La2Ir4AsP3 in P-4m2, No. 115 by r2SCAN meta-GGA => reflectivity for light of wavelength 450 nm 41 %, reflectivity for light of wavelength 550 nm 46 %, reflectivity for light of wavelength 633 nm 46 %, reflectivity for light of wavelength 650 nm 45 %
Zr4CuAs in P4/mcc by r2SCAN meta-GGA => reflectivity for light of wavelength 450 nm 49 %, reflectivity for light of wavelength 550 nm 59 %, reflectivity for light of wavelength 633 nm 59 %, reflectivity for light of wavelength 650 nm 58 %
BaIr2Zn in R3m, No. 160 by r2SCAN meta-GGA => reflectivity for light of wavelength 450 nm 44 %, reflectivity for light of wavelength 550 nm 45 %, reflectivity for light of wavelength 633 nm 44 %, reflectivity for light of wavelength 650 nm 46 %
Cs2PtHg in P-3m1 by r2SCAN meta-GGA => reflectivity for light of wavelength 450 nm 28 %, reflectivity for light of wavelength 550 nm 27 %, reflectivity for light of wavelength 633 nm 28 %, reflectivity for light of wavelength 650 nm 28 %
Ba2Pd3InGa4 in P-4m2 by r2SCAN meta-GGA => reflectivity for light of wavelength 450 nm 52 %, reflectivity for light of wavelength 550 nm 63 %, reflectivity for light of wavelength 633 nm 63 %, reflectivity for light of wavelength 650 nm 63 %
Zr7Ir3 in P6_3mc, No. 186 by r2SCAN meta-GGA => reflectivity for light of wavelength 450 nm 50 %, reflectivity for light of wavelength 550 nm 55 %, reflectivity for light of wavelength 633 nm 59 %, reflectivity for light of wavelength 650 nm 59 %
MnRh4Al5 in P4/mmm, No. 123 by r2SCAN meta-GGA => reflectivity for light of wavelength 450 nm 44 %, reflectivity for light of wavelength 550 nm 46 %, reflectivity for light of wavelength 633 nm 51 %, reflectivity for light of wavelength 650 nm 51 %
TiAg3Zn12 in P4/mmm by r2SCAN meta-GGA => reflectivity for light of wavelength 450 nm 73 %, reflectivity for light of wavelength 550 nm 75 %, reflectivity for light of wavelength 633 nm 71 %, reflectivity for light of wavelength 650 nm 71 %
Sc8Ge3Te4S in R-3m, No. 166 by r2SCAN meta-GGA => reflectivity for light of wavelength 450 nm 38 %, reflectivity for light of wavelength 550 nm 36 %, reflectivity for light of wavelength 633 nm 43 %, reflectivity for light of wavelength 650 nm 44 %
CaNiZnSi2 in I-4m2, No. 119 by r2SCAN meta-GGA => reflectivity for light of wavelength 450 nm 45 %, reflectivity for light of wavelength 550 nm 40 %, reflectivity for light of wavelength 633 nm 34 %, reflectivity for light of wavelength 650 nm 32 %
NbPd2Pt2 in C2/m, No. 12 by r2SCAN meta-GGA => reflectivity for light of wavelength 450 nm 65 %, reflectivity for light of wavelength 550 nm 61 %, reflectivity for light of wavelength 633 nm 59 %, reflectivity for light of wavelength 650 nm 59 %
CaAgSb2 in P4/nmm, No. 129 by r2SCAN+rVV10 => reflectivity for light of wavelength 450 nm 24 %, reflectivity for light of wavelength 550 nm 47 %, reflectivity for light of wavelength 633 nm 70 %, reflectivity for light of wavelength 650 nm 72 %
Hf5TaN6 in C2/m, No. 12 by r2SCAN meta-GGA => reflectivity for light of wavelength 450 nm 81 %, reflectivity for light of wavelength 550 nm 88 %, reflectivity for light of wavelength 633 nm 90 %, reflectivity for light of wavelength 650 nm 91 %
La2MgNi in P4/mmm by r2SCAN meta-GGA => reflectivity for light of wavelength 450 nm 51 %, reflectivity for light of wavelength 550 nm 58 %, reflectivity for light of wavelength 633 nm 59 %, reflectivity for light of wavelength 650 nm 58 %
AgGe2SiP4 in Fmm2, No. 42 by r2SCAN meta-GGA => reflectivity for light of wavelength 450 nm 39 %, reflectivity for light of wavelength 550 nm 36 %, reflectivity for light of wavelength 633 nm 36 %, reflectivity for light of wavelength 650 nm 36 %
La3Pd5 in Cmcm by r2SCAN meta-GGA => reflectivity for light of wavelength 450 nm 47 %, reflectivity for light of wavelength 550 nm 46 %, reflectivity for light of wavelength 633 nm 46 %, reflectivity for light of wavelength 650 nm 46 %
Mg2Pd5GeSi2 in P4/mbm, No. 127 by r2SCAN meta-GGA => reflectivity for light of wavelength 450 nm 47 %, reflectivity for light of wavelength 550 nm 61 %, reflectivity for light of wavelength 633 nm 62 %, reflectivity for light of wavelength 650 nm 64 %
Sc3Ni4Zn4 in Immm, No. 71 by r2SCAN meta-GGA => reflectivity for light of wavelength 450 nm 60 %, reflectivity for light of wavelength 550 nm 65 %, reflectivity for light of wavelength 633 nm 64 %, reflectivity for light of wavelength 650 nm 64 %
Ta4SeS in P4mm, No. 99 by r2SCAN+rVV10 => reflectivity for light of wavelength 450 nm 44 %, reflectivity for light of wavelength 550 nm 46 %, reflectivity for light of wavelength 633 nm 56 %, reflectivity for light of wavelength 650 nm 58 %
SrNiAs in P63/mmc by r2SCAN meta-GGA => reflectivity for light of wavelength 450 nm 26 %, reflectivity for light of wavelength 550 nm 45 %, reflectivity for light of wavelength 633 nm 43 %, reflectivity for light of wavelength 650 nm 45 %
BaPd5Si3 in Cmcm, No. 63 by r2SCAN meta-GGA => reflectivity for light of wavelength 450 nm 46 %, reflectivity for light of wavelength 550 nm 55 %, reflectivity for light of wavelength 633 nm 56 %, reflectivity for light of wavelength 650 nm 56 %
Y2Au4Al in R-3m, No. 166 by r2SCAN meta-GGA => reflectivity for light of wavelength 450 nm 44 %, reflectivity for light of wavelength 550 nm 50 %, reflectivity for light of wavelength 633 nm 53 %, reflectivity for light of wavelength 650 nm 54 %
Tl3In2Br6 in C2/m, No. 12 by r2SCAN+rVV10 => reflectivity for light of wavelength 450 nm 20 %, reflectivity for light of wavelength 550 nm 19 %, reflectivity for light of wavelength 633 nm 20 %, reflectivity for light of wavelength 650 nm 20 %
TaFeNiIr in Pmmm by r2SCAN meta-GGA => reflectivity for light of wavelength 450 nm 62 %, reflectivity for light of wavelength 550 nm 63 %, reflectivity for light of wavelength 633 nm 60 %, reflectivity for light of wavelength 650 nm 59 %